First-principles data

formula	system	functional	remark	segregation energy relative to the equivalent site in bulk RuAl (negative if bound), most stable site [eV]
P substituting for Ru at the Σ5 (210)[001] symmetric tilt grain boundary in CsCl-type RuAl	0.84 solute atoms per nm²	PBEsol	not checked against measurements	-2.61